According to GW (G0W0 from HSE06), ordered Sc<sub>0.4</sub>Al<sub>0.4</sub>Ga<sub>0.2</sub>N (R-3m, rhombohedral) has a theoretical lowest direct bandgap of 3.783 eV.
According to evGW0@r²SCAN, ordered MgTiIrIn<sub>0.5</sub>Al<sub>0.5</sub> (P-4m2, tetragonal) (biaxial ε<sub>∥</sub> = -0.5%, (001) plane) has a theoretical lowest direct bandgap of 1.351 eV and a median energy of optical excitations of 2.994 eV.
At the TM level, Cd<sub>2</sub>Pb<sub>3</sub>SnS<sub>6</sub> (P3m1, trigonal) (in the Mg<sub>2</sub>Pb<sub>3</sub>SnS<sub>6</sub> lattice) (remark: doubtful: the gap is so narrow that the bands may be crossed or inverted) shows a theoretical lowest direct bandgap of 0.430 eV.
According to HSE06, Hg<sub>2</sub>Zn<sub>5</sub>S<sub>5</sub>Se<sub>2</sub> (R3m, rhombohedral) has a theoretical lowest direct bandgap of 1.708 eV.
At the HSE06 level, ordered Cs<sub>3</sub>Ta<sub>0.5</sub>Nb<sub>0.5</sub>Te<sub>4</sub> (P-43m, cubic) shows a theoretical lowest direct bandgap of 2.104 eV and a median energy of optical excitations of 5.331 eV.
According to B3PW91, CdZrO<sub>3</sub> (cadmium zirconate) (Pnma, orthorhombic) has a theoretical lowest direct bandgap of 4.512 eV.
According to M08-SO, C<sub>5</sub>RuSe<sub>5</sub> (C2/c, monoclinic) (pressure: 8 GPa) has a theoretical lowest direct bandgap of 3.285 eV.
According to HSE06, Ge<sub>6</sub>SnSe<sub>8</sub> (R-3, rhombohedral) (sheared by +3.6% between the [1-100] and [0001] axes) has a theoretical lowest direct bandgap of 0.946 eV.